Computed values

With BEEF-vdW, we obtain for Ir-site Fe in rhombohedral IrPtTe6 (R-3, No. 148) (1 out of 4) a near-Fermi-level density of states (DOS, window half-width ≈ 0.4 eV) of 0.460 states/eV per atom.
With optB86b-vdW, we obtain for Zr substituting for Ti in TiB2 (P-3m1) (1 in 18) (remark: doubtful: it includes the strain energy of another functional's geometry) an energy of substitution of 0.64 eV.
With PBEsol, we obtain for the (001) surface of triclinic Mg2CuAs2O8 (P-1, No. 2) (6.2 Å thick film) an ionization energy of 7.11 eV.
Calculations on trigonal Ba3Sn2BiO9 (P-3m1, No. 164) with PBEsol yield a near-Fermi-level density of states (DOS, window half-width ≈ 0.4 eV) of 0.085 states/eV per atom.
With GAM, we obtain for the (010) surface of monoclinic Ni3Sn2Sb2 (Cm, No. 8) (6.0 Å thick film) a vacuum work function of 4.27 eV.
With SCAN+rVV10, we obtain for a neutral Ni monovacancy (13-fold site) in orthorhombic Ni5Si2 (Cccm, No. 66) (28-atom host supercell) a near-Fermi-level density of states (DOS, window half-width ≈ 0.4 eV) of 0.556 states/eV per atom.
Calculations on tetragonal CsAgCdTe2 (I-4m2, No. 119) with PET-OMAD-S (machine-learned potential) yield a Hill-averaged shear modulus GH of 9.46 GPa, a Hill-averaged Young's modulus of 24.85 GPa, an elastic modulus C11 of 48.44 GPa, an elastic modulus C12 of 10.04 GPa, an elastic modulus C13 of 14.48 GPa and an elastic modulus C33 of 28.94 GPa.
With PET-OMAD-S (machine-learned potential), we obtain for the (010) surface of monoclinic AuAsTe (Cm, No. 8) (4.0 Å thick film) a surface energy of 0.39 J/m^2.